Calculated properties

cubic Y2O3 [Ia-3], Au migration by the interstitial mechanism, path: the lowest for long-range travel, charge -1
functional: PBEsol
remark: not checked against measurements
E_mig: 1.53 eV

diffusion of the interstitial O in bulk RuAl
functional: r2SCAN
remark: this method missed its lab check
E_mig: 1.60 eV

NbN [No. 187], vacancy-mediated Fe diffusion, substitutional on the N site, paired with V_N
functional: r2SCAN
remark: not checked against measurements; activation energies built on it missed their lab check
barrier to migration parallel to the (001) plane: 3.58 eV
upper bound on the migration barrier for three-dimensional diffusion: 5.47 eV
highest transition-state energy among the impurity hops, referenced to the ground-state impurity–vacancy complex: 2.10 eV

RhAl [No. 221], vacancy-mediated Mn diffusion, substitutional on the Rh site, paired with V_Rh
functional: RPBE on r²SCAN geometries
remark: not checked against measurements; an upper bound; activation energies built on it missed their lab check
activation energy for migration in three dimensions: 3.01 eV
highest transition-state energy among the impurity hops, referenced to the ground-state impurity–vacancy complex: 2.62 eV

V2N [No. 162], vacancy-mediated Mo diffusion, on the V sublattice, in a pair with one V vacancy
functional: optB86b-vdW on r²SCAN geometries
remark: not checked against measurements; a lower path may be missing; activation energies built on it missed their lab check
barrier to migration parallel to the (001) plane: 2.61 eV
upper bound on the migration barrier for three-dimensional diffusion: 3.05 eV
highest transition-state energy among the impurity hops, referenced to the ground-state impurity–vacancy complex: 2.43 eV

Mo monovacancy on the mixed Mo–Si termination of C11b MoSi2(103), bulk-truncated surface
functional: RPBE
remark: the same calculation in r2SCAN missed its lab check on pure metals' adatoms; uses lower magnetic states in which it wasn't relaxed; this ideal face wouldn't be stable in equilibrium
migration energy E_m for motion along [010]: 2.35 eV
migration energy barrier E_m along [010] with respect to the path's lowest metastable configuration: 1.76 eV

diffusion of the interstitial F along the Σ5 (210)[001] symmetric tilt grain boundary in fluorite NiSi2
functional: PBEsol
remark: not checked against measurements; some host atoms leave their sites in the lowest form
ΔE_m ([001]): 1.05 eV
ΔE_m ([1-20]): 1.05 eV
lowest-direction migration energy relative to bulk: -0.10 eV
migration barrier in the easiest direction minus the bulk's, plus the segregation energy: -1.80 eV

zircon-type ZrSiO4, migration of the Hf interstitial, path: the lowest for long-range travel along one line, charge +4
functional: PBEsol
remark: not checked against measurements
E_mig: 1.01 eV
volume of migration, defined as +∂E_m/∂p: 2.5 Å3
biaxial strain sensitivity of the activation energy for migration, (001) plane, tension positive: -300 meV/%
strain derivative of the migration barrier for uniaxial stress along [100] (tensile strain positive): -142 meV/%

Ni2Si [No. 62], migration of the W interstitial, lattice constants ordered as b < a < c
functional: PBEsol on r²SCAN geometries
remark: not checked against measurements; the whole cell distorts, so it may depend on the cell's size
migration barrier E_m (∥ [010]): 1.84 eV
activation energy for migration in three dimensions: 2.24 eV
dissolution energy of W at the rate-limiting saddle point (reference: bulk tungsten): 6.37 eV

Ni2Al3 [No. 164], vacancy-mediated Pd diffusion, substitutional on the Ni site, paired with V_Ni
functional: r2SCAN
remark: not checked against measurements; the whole cell distorts, so it may depend on the cell's size; activation energies built on it missed their lab check
barrier to migration parallel to the (001) plane: 2.63 eV
upper bound on the migration barrier for three-dimensional diffusion: 2.71 eV
highest transition-state energy among the impurity hops, referenced to the ground-state impurity–vacancy complex: 2.54 eV

RuSi [No. 221], migration of the Be interstitial
functional: r2SCAN
remark: not checked against measurements
activation energy for migration in three dimensions: 0.87 eV
dissolution energy of Be at the rate-limiting saddle point (reference: bulk beryllium): 4.89 eV

V2AlC [P63/mmc], Au migration by the interstitial mechanism
functional: optB86b-vdW on r²SCAN geometries
remark: not checked against measurements
barrier to migration parallel to the (001) plane: 0.25 eV
upper bound on the migration barrier for three-dimensional diffusion: 8.20 eV
dissolution energy of Au at the rate-limiting saddle point (reference: bulk gold): 3.15 eV